| Formula | Symmetry | Case | Functional | V/N [Å^3/atom] |
|---|---|---|---|---|
| Al1 As1 Ga1 Sb1 | P3m1, no. 156 | -1.6% biaxial strain in the (0001) plane | DFT-PBE | 26.0 |
| Mg2 Sc1 Ta1 | Pmm2, no. 25 | +1.6% biaxial strain in the (001) plane | DFT (LDA) | 19.7 |